Simulation summary

* LiZnPSe4 (I-4): PET-MAD-S 1.6 (machine-learned potential) lowest optical phonon at the zone centre (negative if imaginary) 57.61 cm⁻¹
* AlGaAs2 (P3m1), on the lattice of AlGaP2: RPBE lowest optical phonon at the zone centre (negative if imaginary) 49.65 cm⁻¹
* In2Ga3P5 (R3m): PET-MAD-S 1.6 (machine-learned potential) lowest optical phonon at the zone centre (negative if imaginary) 44.58 cm⁻¹
* wurtzite InN: PW91 lowest optical phonon at the zone centre (negative if imaginary) 82.93 cm⁻¹